monoclinic HfO2 (P21/c), La on Hf's site next to Ta on Hf's site, charge +1, spin 1/2, about C1 symmetry, nucleus: Hf with 7 O at 2.02 to 2.49 Å, 2.04 Å from the atom with the most spin / r2SCAN on HSE06 geometries / Voronoi spin population of the atom -0.012 electrons